First-principles data

According to r²SCAN, Y₂Ni₃B₆ (No. 65) has a computed band gap of 0.0 eV. At the r²SCAN level, La₈MgGa₂ (No. 71) shows a colour CIELAB (L*) of 86, a colour CIELAB (a*) of -1, a colour CIELAB (b*) of 2 and a colour CIELAB (C*) of 2.